Computed values

At the harmonic transition-state theory on rev-vdW-DF2 level, the reaction Ru(Cp)* → Ru* + (Cp)* on Ru(10-15) (remark: this method missed its lab check on barriers) shows a base-10 logarithm of the forward reaction rate constant in s⁻¹ at 200 °C of 2.7, a base-10 logarithm of the forward reaction rate constant in s⁻¹ at 300 °C of 4.6, a base-10 logarithm of the forward reaction rate constant in s⁻¹ at 400 °C of 5.9 and a 300 °C reverse rate constant per site at unit coverages, log10(k/s⁻¹) of 6.8.